Computed values

When a Ga atom (neighbours O at 1.82, 1.84, 1.87 and 1.89 Å; nearest metal Ga at 3.14 Å; 4.43 Å from the defect) at an O vacancy (charge +1; the missing O was bonded to 1 In, 1 Ga and 1 Zn; nearest metals Ga at 1.6 Å, Zn at 2.4 Å, In at 3.3 Å, Zn at 3.3 Å and Zn at 3.4 Å) in amorphous InGaZnO4 of low density (5.24 g/cm³) is calculated with LAK on r²SCAN geometries (remark: not checked against measurements; a learned potential made the glass; the isotropic part lacks core polarization; this form is never the stable one in HSE06), the isotropic ⁶⁹Ga hyperfine coupling is 76.7 MHz, the principal ⁶⁹Ga hyperfine value (smallest in size) is 73.3 MHz, the principal ⁶⁹Ga hyperfine value (middle in size) is 73.8 MHz and the principal ⁶⁹Ga hyperfine value (largest in size) is 83.0 MHz.